We ran r²SCAN-L on Ge4MoNb (space group No. 12) and found that its computed band-gap energy is 0.0 eV.

When Sc2MgSe4 (space group R3m) is calculated with SevenNet-l3i5 (machine-learned potential), the G_VRH is 14.99 GPa, the modulus of elasticity (Hill average) is 40.98 GPa, the elastic tensor component C11 is 74.13 GPa, the elastic tensor component C12 is 53.24 GPa, the elastic tensor component C13 is 33.43 GPa and the elastic tensor component C33 is 75.03 GPa.

We ran HSEsol on AlRuTa (space group No. 74) and found that its lowest ω_opt(Γ) (< 0 if imaginary) is -116.3 1/cm.

When As4Ga2PSb3 (space group No. 44) is calculated with PBEsol, the lowest ω_opt(Γ) (< 0 if imaginary) is -35.55 1/cm.